Simulation summary

DFT-HSE06 gives Os incorporated on the Al sublattice (Os(Al)) in AlN (aluminum nitride) (charge +3, spin 1, about C3v symmetry, nucleus: N with 1 Os at 1.90 Å and 3 Al at 2.01 Å, 1.9 Å from the atom with the most spin) a principal ¹⁴N hyperfine value (smallest in size) of 3.51 MHz, a principal ¹⁴N hyperfine value (middle in size) of 3.51 MHz, a principal ¹⁴N hyperfine value (largest in size) of -4.93 MHz and a core-polarization part of the isotropic ¹⁴N hyperfine coupling of -4.34 MHz.

r²SCAN with half a core hole predicts that an O atom (neighbours Ga at 1.86 Å (which has 5 O), Ga at 1.89 Å (5 O), In at 2.16 Å (5 O)) in amorphous InGaZnO4 (defect-free, quenched sample 6, 1 eV broadening, energy scale calibrated to ZnO's measured peak) (remark: not checked against measurements; a learned potential made the glass) has a peak cross-section of the O K-edge absorption (1st of 3 peaks) of 0.98 Mb, a peak cross-section of the O K-edge absorption (2nd of 3 peaks) of 0.76 Mb and a peak cross-section of the O K-edge absorption (3rd of 3 peaks) of 0.85 Mb.

r²SCAN molecular dynamics gives one impact of a neutral 15 eV Ar atom on initially clean Si(100)-p(2×2) buckled-dimer surface with F at a coverage of 13.5 × 10¹⁴ cm⁻² (incident along the normal, aimed at a point 0.1 Å from the highest Si atom, on a line that passes 1.30 Å from F 0.8 Å above the top and 1.50 Å from F 0.6 Å above the top, slab at 0 K) (remark: not checked against measurements; one trajectory, not a mean) a number of the slab's bonds left broken of 0.00.

DFT-HSE06 predicts that Nb incorporated on the Al sublattice (Nb(Al)) in sapphire (aluminum oxide) (charge 0, spin 1, about C3 symmetry, nucleus: Nb with 6 O at 2.04 to 2.13 Å, part of the defect and with the most spin) has a net spin on the atom (in its Voronoi cell) of 1.508 electrons, a net s spin on the atom (in its PAW sphere) of 0.010 electrons, a net p spin on the atom (in its PAW sphere) of 0.013 electrons and a net d spin on the atom (in its PAW sphere) of 1.506 electrons.

r²SCAN+rVV10 gives a sulfur adatom on tungsten (110) (remark: this method missed its lab check on barriers) a hopping diffusion barrier in the easiest direction of 0.745 eV.

r²SCAN on r²SCAN+rVV10 geometries predicts that a free-standing fluorite (Fm-3m) CeO2(100) slab with 6 cation layers (with 3 HF taken up on each face per 29 Å² cell) (remark: not checked against measurements; some molecules are loosely bound and turn easily; sensitive to the arrangement of H) has a magnitude of the difference between its faces' vacuum levels of 0.00 eV.

binary-encounter-Bethe (BEB) theory on Hartree-Fock orbitals with an ωB97M-V threshold predicts that gaseous Si(OH)(OMe)3 (name: hydroxytrimethoxysilane) (remark: this method missed its lab check) has a peak total electron-impact ionization cross section of 16.7 Å².

LDA on r²SCAN+rVV10 geometries gives (001)-oriented polar orthorhombic Hf0.5Zr0.5O2 (space group Pca2_1) between short-circuited titanium-terminated TiN(111) electrodes (8 cation planes thick, ordered alloy, rock-salt TiN strained to fit the film, abrupt single-domain model, polarization counted from cubic fluorite, with 1/2 F added for each outermost cation at its top interface, at the bottom electrode) (remark: the same calculation in r2SCAN+rVV10 missed its lab check; sensitive to spin; includes any change in the interface's bonding) a change in the electron barrier on polarization switching (pointing away from the electrode minus toward it) of 0.43 eV.

DFT-HSE06 predicts that the Hf-H pair (Hf(La)–H(i)) in hexagonal lanthana (in its lowest form at each charge) (remark: not checked against measurements) has a change in formation energy at a hydrostatic volume change of -1.5% (charge 0) of 15 meV, a change in formation energy at a hydrostatic volume change of +1.5% (charge 0) of -37 meV, a change in formation energy at -2% biaxial strain in the (001) plane (charge 0) of -218 meV, a change in formation energy at +2% biaxial strain in the (001) plane (charge 0) of 113 meV, a change in formation energy at -1% strain under uniaxial stress along [100] in the most favourable orientation (charge 0) of -39 meV and a change in formation energy at +1% strain under uniaxial stress along [100] in the most favourable orientation (charge 0) of -22 meV.

PBEsol ΔSCF on HSE06 geometries predicts that an As atom (bonded to 1 Ga at 2.45 Å, 1 Al at 2.58 Å and 1 In at 2.67 Å; 1.7 Å from the defect's centre; 0.8 Å into the In0.5Ga0.5As from the interface) at an As dangling bond (backed by one Al, one Ga and one In) with added F (charge -2; 0.1 Å into the In0.5Ga0.5As from the interface) in a stack of Al2O3 on In0.5Ga0.5As(001) (As-term.) (remark: atoms' shifts narrowly missed their lab check; one small model of the interface; the alloy is an ordered stand-in; the passivant doesn't stay bonded at the defect; the defect has rebonded away from its first site) has a core-level As 3d binding-energy shift (relative to the mean line inside the In0.5Ga0.5As without the defect) of -0.78 eV, an initial-state part of the As 3d shift (relative to the mean line inside the In0.5Ga0.5As without the defect) of -0.81 eV and a final-state (screening) part of the As 3d shift (relative to the mean line inside the In0.5Ga0.5As without the defect) of 0.03 eV.

r²SCAN on HSE06 geometries gives Al on Ga's site next to Li on Ga's site in beta-Ga2O3 (C2/m) (charge -1, spin 1/2, on the Ga site with 4 O at a mean 1.84 Å and the Ga site with 6 O at a mean 2.00 Å, about C1 symmetry, nucleus: Ga with 6 O at 1.93 to 2.09 Å, 2.01 Å from the atom with the most spin) (remark: the isotropic part lacks core polarization; in a test radical the isotropic part was over 25% off the all-electron value) an isotropic ⁶⁹Ga hyperfine coupling a of -68.2 MHz and an axial ⁶⁹Ga hyperfine coupling b (A∥ = a + 2b) of -1.11 MHz.

DD-r²SCAN gives Si on Hf's site next to W on Hf's site in monoclinic HfO2 (P21/c) (net spin 1 μB at charge +1 and 2 μB at charge 0, in a metastable form at charge +1) a mass-weighted displacement ΔQ between the charge states (+1/0) of 1.70 amu^½ Å and a largest displacement of an atom between the charge states (+1/0) of 0.12 Å.

HSE06 on r²SCAN geometries predicts that an O atom (bonded to 2 In and 1 Zn; to 3 In and 1 Zn without the defect; 3.14 Å from the defect) at interstitial H (charge -1; as a hydroxyl; nearest metals In at 2.4 Å, Zn at 2.5 Å, In at 2.7 Å, In at 2.9 Å and In at 2.9 Å) in a-InZnO (In:Zn = 5:1) (remark: such values missed their lab check; a learned potential made the glass; it may ionize in a larger cell; metals trap two of the electrons, and in HSE06 such forms are almost never as stable as charge +1) has a quadrupole coupling C_Q of ¹⁷O of 3.72 MHz.

r²SCAN on HSE06 geometries gives Pt incorporated on the Ga sublattice (Pt(Ga)) in GaAs (gallium(III) arsenide) (charge -2, spin 1/2, about Cs symmetry, nucleus: Ga with 4 As at 2.43 to 2.47 Å, 3.84 Å from the atom with the most spin, mean of 2 alike) (remark: the isotropic part lacks core polarization; in a test radical the isotropic part was over 25% off the all-electron value) an isotropic ⁶⁹Ga hyperfine coupling a of 128 MHz and an axial ⁶⁹Ga hyperfine coupling b (A∥ = a + 2b) of 5.66 MHz.

DFT-PBEsol predicts that the band of the scissor of NH2 bonded to two Rh (2 modes per cell) at the reacting site after the step N2H4 → NH2* + NH2* (N2H4 dissociates at its N-N bond) on bare Rh(111) (1.0 nm² cell) (remark: such values missed their lab check in r2SCAN+rVV10; the product may have lower forms) has a harmonic wavenumber (intensity-weighted mean) of 1444 cm-1.

harmonic transition-state theory on RPBE//rev-vdW-DF2 gives the reaction HfH(cyclo[CCHCHCHCH])(Cp)* → HfH(cyclo[CCHCHCHCH])* + (Cp)* on Hf/N-terminated HfN(100) a log10 of the forward rate constant in s⁻¹ (200 °C) of 2.9, a log10 of the forward rate constant in s⁻¹ (300 °C) of 4.7, a log10 of the forward rate constant in s⁻¹ (400 °C) of 6.0 and a log10 of the backward rate constant in s⁻¹ (300 °C, per site at unit coverages) of 7.8.

DFT-r2SCAN gives an In atom (bonded to 5 O; to 4 O without the defect; 3.86 Å from the defect) at an O vacancy holding one H (charge +1; as H on metal; the missing O was bonded to 3 In; nearest metals In at 1.9 Å, In at 2.1 Å, In at 2.3 Å, In at 3.1 Å and Ga at 3.3 Å) in amorphous In-Ga-Zn oxide (In:Ga:Zn = 2:1:1) (remark: not checked against measurements; a learned potential made the glass; without the cell's charged background, about 0.2 eV higher per unit of positive charge; with the core hole its sign may differ) an initial-state In 1s binding-energy shift (relative to its element's mean in the defect-free film) of 0.37 eV and an initial-state In 1s binding-energy shift (relative to the same atom without the defect) of 0.19 eV.

HSE06 on r²SCAN geometries predicts that an O atom (bonded to 3 In; to 4 In without the defect; 2.68 Å from the defect) at an O vacancy holding one H (charge -1; as H on metal; the missing O was bonded to 2 In and 2 Zn; nearest metals Zn at 1.7 Å, In at 2.2 Å, Zn at 2.3 Å, In at 2.6 Å and Zn at 3.7 Å) in amorphous oxide with a metal composition of In:Ga:Zn = 3:1:1 (remark: such values missed their lab check; a learned potential made the glass; it may ionize in a larger cell; metals trap two of the electrons, and in HSE06 such forms are almost never as stable as charge +1) has a quadrupole coupling C_Q of ¹⁷O of 6.21 MHz.

DFT-r2SCAN gives an O atom (bonded to 2 In, 1 Ga and 1 Zn; 2.77 Å from the defect) at an O vacancy (charge 0; the missing O was bonded to 2 In, 1 Ga and 1 Zn; nearest metals In at 1.9 Å, Ga at 2.2 Å, Zn at 2.4 Å, In at 2.8 Å and Ga at 3.5 Å) in amorphous oxide with a metal composition of In:Ga:Zn = 2:3:1 (remark: such values missed their lab check; a learned potential made the glass) a quadrupole coupling C_Q of ¹⁷O of 3.14 MHz and a field-gradient asymmetry η of 0.66.

LAK on r²SCAN geometries gives an In atom (bonded to 6 O; 3.42 Å from the defect) (the higher in coupling of 2 such) at interstitial H (charge -1; as H on metal; nearest metals Ga at 1.6 Å, Ga at 2.9 Å, In at 3.4 Å, In at 3.4 Å and Ga at 3.5 Å) in a-InGaO (In:Ga = 1:5) (remark: such values missed their lab check, which had only other elements; a learned potential made the glass; usually not the lowest form at this charge; the sign means little, as η is near 1) a quadrupole coupling C_Q of ¹¹⁵In of -154 MHz.

PBEsol ΔSCF on r²SCAN+rVV10 geometries gives a C atom (in C12H10Co2O6; bonded to O and Co; one of 5 alike) of reacted dicobalt hexacarbonyl tert-butylacetylene (rearranged) on bare monoclinic ZrO2(-111) (coverage 0.75 per nm²) (remark: not checked against measurements; other products may be lower; less sure, as electrons probably drifted into a level that the hole pulls down) a core-level C 1s binding-energy shift (relative to C bonded to O and Co in gaseous CCTBA, a mean over 6 such atoms) of -0.33 eV.

optB86b-vdW gives a bilayer of α-In2Se3-type In2S3, top layer fourfold side down and bottom layer fourfold side up, sliding from AcBbA BcCaB to AcBbA CaAbC stacking (at +4% biaxial strain, sites lettered from the bottom, anions in capitals) (remark: not checked against measurements) a lattice constant (fixed at the lone layer's with this strain) of 4.038 Å, a change in the electrostatic potential step (vacuum above minus below) of -115.9 mV, a switchable 2D polarization (half the magnitude of the change in the vertical dipole per area) of 0.513 pC/m, a peak interlayer shear stress of 443 MPa, a 2D elastic constant C11 of one layer of 59.5 N/m and a 2D elastic constant C12 of one layer of 21.6 N/m.

PBEsol on r²SCAN geometries gives vacancy-mediated Zn diffusion in MoC (molybdenum monocarbide) (P-6m2, hexagonal) (on Mo's site, paired with a vacancy of Mo, rich limits set by the pure elements or spontaneous vacancies, ignoring other compounds) (remark: the same calculation in r2SCAN missed its lab check; diffusion in real samples may be far faster) an activation energy of diffusion with equilibrium vacancies (Mo-rich) of 8.70 eV and an activation energy of diffusion with equilibrium vacancies (C-rich) of 8.25 eV.

DFT-HSE06 predicts that Sn incorporated on the Mg sublattice (Sn(Mg)) in ordered Mg0.5Zn0.5O (Pmc21, orthorhombic) (an ordered alloy, with the pure elements as reservoirs) (remark: not checked against measurements) has a formation energy with Fermi level in mid gap of 2.58 eV, a most stable charge with Fermi level in mid gap of 2 e, a formation energy with Fermi level at valence band top (charge +2) of -1.29 eV, a formation energy with Fermi level at valence band top (charge +1) of 1.59 eV and a formation energy with Fermi level at valence band top (charge 0) of 4.60 eV.

DFT-r2SCAN predicts that an In atom (bonded to 5 O; to 6 O without the defect; 2.11 Å from the defect) at an O vacancy (charge 0; the missing O was bonded to 2 In and 2 Ga; nearest metals In at 1.7 Å, Ga at 1.7 Å, In at 2.1 Å, Ga at 2.9 Å and Ga at 3.6 Å) in amorphous In-Ga oxide (In:Ga = 2:1) (remark: such values missed their lab check, which had only other elements; a learned potential made the glass; includes a lasting rearrangement of the glass) has a quadrupole coupling C_Q of ¹¹⁵In of 251 MHz and a field-gradient asymmetry η of 0.40.

DD-r²SCAN predicts that Ag on Zn's site next to Na on Zn's site in wurtzite ZnO (P63mc) (in its lowest form at each charge) (remark: the pair may not be bound; not checked against measurements) has a transition level above valence band (-1/-2) of 2.26 eV, a pressure coefficient of the transition level's height above the valence band (-1/-2) of 6 meV/GPa and a pressure coefficient of the transition level's depth below the conduction band (-1/-2) of 10 meV/GPa.

r²SCAN+rVV10 predicts that Hf0.5Zr0.5O2:Zn (Pca2₁, 3.12% cation-site substitution, 1.56% of O sites vacant for charge balance) (clamped to the polar phase's (001) plane at +2% biaxial strain, in its own lowest orientation, one quasi-random Zr16Hf15ZnO63 cell) (remark: not checked against measurements) has a shortest edge of the pseudocubic cell of 4.984 Å, a middle edge of the pseudocubic cell of 5.139 Å and a longest edge of the pseudocubic cell of 5.348 Å.

DFT-r2SCAN gives In2O3 (Ia-3) doped with rhenium to 9.5×10²⁰ cm⁻³ (3.12% of the indium sites) (periodic array of neutral dopants, site beside 6 O, at the undoped r2SCAN lattice, lowest competing form, moved to the site beside 6 O, site symmetry 2) (remark: not checked against measurements) an energy relative to the preferred form with site symmetry -3 of 0.42 eV, a mean nearest-neighbor distance of Re of 2.062 Å, a shortest nearest-neighbor distance of Re of 2.039 Å, a longest nearest-neighbor distance of Re of 2.083 Å, a displacement of Re from the lattice site of 0.04 Å and a magnetic moment per dopant of 3 μB.

optB88-vdW//rev-vdW-DF2 gives MoOF4* → MoOF3* + F* on Mo(110) precovered with 10.7 F/nm² (1.12 nm² cell) (remark: the same calculation in rev-vdW-DF2 missed its lab check on clean surfaces' barriers; the layer rearranges into a higher form than its reference, and a lower one may exist; an adsorbed state may be short-lived; the layer has a lower arrangement that the search missed) an activation barrier from the adsorbed reactant of 0.17 eV.

r²SCAN+rVV10 gives the reaction 1/2 O2(g) → O(surface) on Ir(111) surface carrying 11.8 adsorbed oxygen atoms per nm², with no termination before adsorption (0.76 nm² cell) (remark: this method missed its lab check; a rebuilt layer, which a real surface needn't reach) a mean reaction energy (from zero up to this coverage) of -1.52 eV and a mean reaction energy (from 7.9 per nm² up to this coverage) of -0.97 eV.

ωB97M-V/SMD//B3LYP-D4 with no outer waters gives aqueous [WO(C6H4O2)(C6H5O2)2] (distorted octahedral, singlet, ligand bound by 4 phenolic O and 1 phenolic OH, protonated at coordinated phenolic O and phenolic O; ligand, in any protonation state: catecholate) a HOMO energy of -8.399 eV, a LUMO energy (may be a diffuse state) of -0.726 eV, a continuum solvation energy of -73.5 kJ/mol and a dipole moment of 8.47 D.

r²SCAN+rVV10 gives the band of the Si-N stretch of NH2 bonded to Si (2 modes per cell) at the reacting site before the step N-HfCl(NH2)2* + NH3 → N-Hf(NH2)3* + HCl (earlier: HfCl4 binds at N-H and loses Cl as HCl, then NH3 replaces the grafted group's Cl with NH2, releasing HCl (twice)) on β-Si3N4(0001) functionalized with NH2 at 6.0/nm² and NH at 6.0/nm² (1.5 nm² cell) (remark: not checked against measurements; less sure, as it couples to atoms that were held) an infrared intensity (per cell, field normal to the surface) of 130 km/mol.